First-principles data

| Compound | Symmetry | Theory | Average spin moment per Co atom including induced moments [μB] | Average spin moment per Fe atom including induced moments [μB] |
|---|---|---|---|---|
| CoFe2F8 | I-42m | r2SCAN+U | 3 | 5 |